| Compound | Symmetry | Theory | Calculated E_gap [eV] |
|---|---|---|---|
| MoY2Sr3O9 | P-3m1 | evGW0@r²SCAN | 3.8 |